## gas-phase reaction Si(NMe2)3(NiPr2) → Si(NHiPr)(NMe2)3 + propene
ωB97M(2)//PBE0-D3(BJ) results
remark: not checked against measurements
reaction enthalpy at 298 K: 50.5 kJ/mol